Simulation summary

According to HSE06 hybrid DFT, KIn₄Cl₅ (Immm, No. 71) has a calculated bandgap of 2.55 eV.